DFT results

r²SCAN on r²SCAN+rVV10 geometries predicts that a C atom (in C6H6, which has no bond to the surface; bonded to H and 2 C; one of 6 alike) of reacted (benzene)(1,3-cyclohexadiene)ruthenium (split into C6H8Ru (on O and Ru) and C6H6 (with no bond to the surface)) on (0001) face of ruthenium with 25% of its hcp hollows filled by oxygen in a 2×2 superstructure (areal coverage of 0.99 per square nanometer) (remark: other products may be lower; a charge-transfer final state, so the main line may lie higher) has a C Bader charge (core-hole state, incl. hole charge) of -1.27 e and a gain in QTAIM electron population of the adsorbate due to the core hole (exaggerates the charge transfer) of 0.67. r²SCAN on r²SCAN+rVV10 geometries predicts that a C atom (bonded to 3 H and Al; one of 2 alike) of intact adsorbed AlMe2Cl on fluorinated monoclinic HfO2(-111), with 18.3 F per nm² (coverage 0.76 per nm²) (remark: the surface is metastable, as it has a lower form; a bond of the surface opens) has a ground-state QTAIM charge of C of -0.77 e, a C Bader charge (core-hole state, incl. hole charge) of -1.40 e and a gain in QTAIM electron population of the adsorbate due to the core hole (exaggerates the charge transfer) of 0.08. r²SCAN on r²SCAN+rVV10 geometries gives a C atom (bonded to H, 2 C and La; one of 12 alike) of intact adsorbed La(iPrCp)3 on α-cristobalite SiO₂(101) slab with single (Q3) silanols at a coverage of 4.9 nm⁻² (areal coverage of 0.61 per square nanometer) a ground-state QTAIM charge of C of -0.25 e and a spread of initial-state C 1s binding-energy shifts over like sites (maximum minus minimum) of 0.19 eV. r²SCAN on r²SCAN+rVV10 geometries predicts that a C atom (in a molecule with no bond to the surface; bonded to 4 C) of intact adsorbed tBuCOOH on hydroxylated (0001) surface of α-Al₂O₃ with a bridging OH density of 15.3 nm⁻² (areal coverage of 0.73 per square nanometer) has a ground-state QTAIM charge of C of 0.10 e, a C Bader charge (core-hole state, incl. hole charge) of -0.98 e and a gain in QTAIM electron population of the adsorbate due to the core hole (exaggerates the charge transfer) of 0.07. r²SCAN on r²SCAN+rVV10 geometries predicts that a C atom (bonded to H, 2 C and Ru; one of 4 alike) of intact adsorbed (2,4-dimethylpentadienyl)(ethylcyclopentadienyl)ruthenium on clean Mo(110) surface (areal coverage of 0.89 per square nanometer) (remark: partly dissociated, with a bond stretched by over 18%; a charge-transfer final state, so the main line may lie higher) has a C Bader charge (core-hole state, incl. hole charge) of -1.25 e and a gain in QTAIM electron population of the adsorbate due to the core hole (exaggerates the charge transfer) of 0.80. r²SCAN on r²SCAN+rVV10 geometries gives a C atom (bonded to H, O and C, and to O of the surface) of intact adsorbed benzaldehyde on hydroxylated (-111) face of monoclinic-phase ZrO₂ bearing 4.5 bridging OH groups per square nanometer (areal coverage of 0.75 per square nanometer) (remark: a bond of the surface opens) a ground-state QTAIM charge of C of 1.09 e, a C Bader charge (core-hole state, incl. hole charge) of -0.01 e and a gain in QTAIM electron population of the adsorbate due to the core hole (exaggerates the charge transfer) of 0.54. r²SCAN predicts that Be on Si's site next to Ga on Si's site in 4H-SiC [P63mc] (4H polytype, charge -1, on the Si site with 4 C at 1.89 to 1.90 Å, atom: C with 2 Si at 1.83 Å, 1 Be at 1.84 Å and 1 Ga at 2.06 Å, 1.8 Å from the defect) (remark: the ground state's spin is unsure) has a C Bader charge q (ground state) of -2.28 e and a Δq_Bader(C) relative to the pristine bulk of 0.49 e. r²SCAN on r²SCAN+rVV10 geometries predicts that a C atom (bonded to H, 2 C and Co, and to Ir of the surface) of intact adsorbed CoCp2 on clean Ir(111) surface (areal coverage of 0.98 per square nanometer) (remark: partly dissociated, with a bond stretched by over 18%; may be in another magnetic state) has a ground-state QTAIM charge of C of -0.18 e, a C Bader charge (core-hole state, incl. hole charge) of -1.24 e and a gain in QTAIM electron population of the adsorbate due to the core hole (exaggerates the charge transfer) of 0.81. r²SCAN on r²SCAN+rVV10 geometries gives a C atom (in C2H5; bonded to 3 H and C; one of 2 alike) of the adsorbed product of the step ZnEt* → Zn* + Et* (earlier: ZnEt2 dissociates at its bond to Et) on bare Rh(111) (coverage 1.01 per nm²) (remark: the product may have lower forms) a ground-state QTAIM charge of C of -0.05 e, a C Bader charge (core-hole state, incl. hole charge) of -1.12 e and a gain in QTAIM electron population of the adsorbate due to the core hole (exaggerates the charge transfer) of 0.60. r²SCAN on r²SCAN+rVV10 geometries gives a C atom (bonded to H, 2 C and In; one of 3 alike) of intact adsorbed InCp on clean Cu(111) surface (areal coverage of 1.14 per square nanometer) (remark: a charge-transfer final state, so the main line may lie higher) a C Bader charge (core-hole state, incl. hole charge) of -1.26 e and a gain in QTAIM electron population of the adsorbate due to the core hole (exaggerates the charge transfer) of 0.63.